crystal; symmetry; method; result
orthorhombic AgMgCa; Pnma; r2SCAN; "α_sol (flat surface) 21 %; plasmonic quality factor −ε1/ε2 at 350 nm 1.56; optical reflectivity at a wavelength of 350 nm 64 %; luminous transmittance in daylight (10 nm film) 40 %; difference in %R between polarizations (λ = 350 nm) 8 points; Ep,mid/Ep,max of the three principal plasma energies 0.91"
3R-Ta2CS2; R-3m; r2SCAN; "α_sol (flat surface) 62 %; plasmonic quality factor −ε1/ε2 at 633 nm 0.00; optical reflectivity at a wavelength of 633 nm 38 %; luminous transmittance in daylight (10 nm film) 33 %"
rhombohedral BiBaPo8; R-3m; r2SCAN+rVV10; "α_sol (flat surface) 21 %; plasmonic quality factor −ε1/ε2 at 532 nm 5.12; optical reflectivity at a wavelength of 532 nm 92 %; luminous transmittance in daylight (10 nm film) 20 %; difference in %R between polarizations (λ = 532 nm) 4 points"
tetragonal NiTiNa2H6; P4/mmm; r2SCAN+rVV10; "α_sol (flat surface) 53 %; plasmonic quality factor −ε1/ε2 at 1064 nm 0.86; optical reflectivity at a wavelength of 1064 nm 69 %; luminous transmittance in daylight (10 nm film) 65 %; difference in %R between polarizations (λ = 1064 nm) 46 points"
tetragonal AlHgCa2; P4/mmm; r2SCAN; "α_sol (flat surface) 31 %; plasmonic quality factor −ε1/ε2 at 350 nm 0.76; optical reflectivity at a wavelength of 350 nm 52 %; luminous transmittance in daylight (10 nm film) 40 %; difference in %R between polarizations (λ = 350 nm) 0 points; Ep,mid/Ep,max of the three principal plasma energies 0.79"
tetragonal Pd2NbLi3; P4/mmm; r2SCAN; "α_sol (flat surface) 31 %; plasmonic quality factor −ε1/ε2 at 633 nm 0.89; optical reflectivity at a wavelength of 633 nm 65 %; luminous transmittance in daylight (10 nm film) 37 %; difference in %R between polarizations (λ = 633 nm) 8 points; Ep,mid/Ep,max of the three principal plasma energies 1"
tetragonal PtSrAs; I41md; r2SCAN; "α_sol (flat surface) 54 %; plasmonic quality factor −ε1/ε2 at 633 nm 0.01; optical reflectivity at a wavelength of 633 nm 44 %; luminous transmittance in daylight (10 nm film) 40 %"
hexagonal GaZnLi; P-6m2; r2SCAN; "α_sol (flat surface) 29 %; plasmonic quality factor −ε1/ε2 at 300 nm 2.06; optical reflectivity at a wavelength of 300 nm 79 %; luminous transmittance in daylight (10 nm film) 19 %; difference in %R between polarizations (λ = 300 nm) 9 points"
cubic CuSb2; Pa-3; r2SCAN; "α_sol (flat surface) 28 %; plasmonic quality factor −ε1/ε2 at 633 nm 0.65; optical reflectivity at a wavelength of 633 nm 75 %; luminous transmittance in daylight (10 nm film) 13 %; difference in %R between polarizations (λ = 633 nm) 0 points; ⟨ε2^inter⟩ (λ = 800–2500 nm) 55.4"
tetragonal SnIn2Pd9; P4/mmm; r2SCAN; "α_sol (flat surface) 37 %; plasmonic quality factor −ε1/ε2 at 633 nm 0.43; optical reflectivity at a wavelength of 633 nm 69 %; luminous transmittance in daylight (10 nm film) 19 %; difference in %R between polarizations (λ = 633 nm) 0 points; Ep,mid/Ep,max of the three principal plasma energies 1"
ZrAl3-type Pd3In; I4/mmm; r2SCAN; "α_sol (flat surface) 34 %; plasmonic quality factor −ε1/ε2 at 532 nm 0.62; optical reflectivity at a wavelength of 532 nm 64 %; luminous transmittance in daylight (10 nm film) 23 %; difference in %R between polarizations (λ = 532 nm) 2 points"
monoclinic HfTe2Se; P21/m; r2SCAN+rVV10; "α_sol (flat surface) 61 %; plasmonic quality factor −ε1/ε2 at 1550 nm 0.00; optical reflectivity at a wavelength of 1550 nm 26 %; difference in %R between polarizations (λ = 1550 nm) 20 points"
monoclinic ordered Zr0.5Ti0.5Te2; P2/m; r2SCAN+rVV10; "α_sol (flat surface) 57 %; plasmonic quality factor −ε1/ε2 at 300 nm 0.00; Ep,mid/Ep,max of the three principal plasma energies 0.96"
Ca2Cu2I; P-6m2; r2SCAN+rVV10; "α_sol (flat surface) 49 %; plasmonic quality factor −ε1/ε2 at 633 nm 0.22; optical reflectivity at a wavelength of 633 nm 57 %"
tetragonal Ga2MgSc2; P4/mbm; r2SCAN; "α_sol (flat surface) 42 %; plasmonic quality factor −ε1/ε2 at 250 nm 0.05; optical reflectivity at a wavelength of 250 nm 45 %; luminous transmittance in daylight (10 nm film) 34 %"
tetragonal Sn4In4Ba; I4/mmm; r2SCAN+rVV10; "α_sol (flat surface) 29 %; plasmonic quality factor −ε1/ε2 at 633 nm 0.30; optical reflectivity at a wavelength of 633 nm 70 %; luminous transmittance in daylight (10 nm film) 10 %; difference in %R between polarizations (λ = 633 nm) 6 points; Ep,mid/Ep,max of the three principal plasma energies 1"
monoclinic TaSe3; P21/m; r2SCAN; "α_sol (flat surface) 57 %; luminous transmittance in daylight (200 nm film) 1 %; optical reflectivity at a wavelength of 633 nm 39 %; plasmonic quality factor −ε1/ε2 at 633 nm 0.00; difference in %R between polarizations (λ = 633 nm) 40 points"
tetragonal ordered Mg0.75Hg0.25; I4/mmm; r2SCAN; "α_sol (flat surface) 15 %; plasmonic quality factor −ε1/ε2 at 300 nm 3.71; optical reflectivity at a wavelength of 300 nm 84 %; luminous transmittance in daylight (10 nm film) 19 %; difference in %R between polarizations (λ = 300 nm) 5 points"
rhombohedral Au4Ca3; R-3; r2SCAN; "α_sol (flat surface) 38 %; plasmonic quality factor −ε1/ε2 at 633 nm 0.34; optical reflectivity at a wavelength of 633 nm 58 %; luminous transmittance in daylight (10 nm film) 32 %; difference in %R between polarizations (λ = 633 nm) 4 points; Ep,mid/Ep,max of the three principal plasma energies 0.93"
orthorhombic YSb2Te; Cmcm; r2SCAN; "α_sol (flat surface) 47 %; plasmonic quality factor −ε1/ε2 at 633 nm 0.00; optical reflectivity at a wavelength of 633 nm 55 %; luminous transmittance in daylight (10 nm film) 26 %; difference in %R between polarizations (λ = 633 nm) 30 points; ⟨ε2^inter⟩ (λ = 800–2500 nm) 16.8"
hexagonal ordered Ba0.5Sr0.5Ge3; P-6m2; r2SCAN; "α_sol (flat surface) 45 %; plasmonic quality factor −ε1/ε2 at 800 nm 0.45; optical reflectivity at a wavelength of 800 nm 51 %; luminous transmittance in daylight (10 nm film) 40 %"
monoclinic IrCu2O3; C2/m; r2SCAN; "α_sol (flat surface) 74 %; plasmonic quality factor −ε1/ε2 at 633 nm 0.00; optical reflectivity at a wavelength of 633 nm 24 %; luminous transmittance in daylight (10 nm film) 68 %; difference in %R between polarizations (λ = 633 nm) 5 points; Ep,mid/Ep,max of the three principal plasma energies 0.98"
cubic ZnCu2Zr; Fm-3m; r2SCAN+rVV10; "α_sol (flat surface) 48 %; plasmonic quality factor −ε1/ε2 at 555 nm 0.00; optical reflectivity at a wavelength of 555 nm 37 %; luminous transmittance in daylight (10 nm film) 41 %; difference in %R between polarizations (λ = 555 nm) 0 points; Ep,mid/Ep,max of the three principal plasma energies 1"
tetragonal ordered PdIn0.5Al0.5; P4/mmm; r2SCAN; "α_sol (flat surface) 32 %; plasmonic quality factor −ε1/ε2 at 633 nm 0.25; optical reflectivity at a wavelength of 633 nm 50 %; luminous transmittance in daylight (10 nm film) 38 %"